DFT results

AlNbCN (P3m1, trigonal), neutral antisite Al on the C sublattice (Al_C), 36-site supercell | r2SCAN | mean outward shift of the defect site's first shell of neighbours 0.401 Å | largest shift of a host atom 0.571 Å
ordered In₀.₅Ga₀.₅P (P3m1, trigonal), neutral antisite Ga on the P sublattice (Ga_P) (next to 1 Ga and 3 In), 36-site supercell | r2SCAN | mean outward shift of the defect site's first shell of neighbours 0.047 Å | largest shift of a host atom 0.140 Å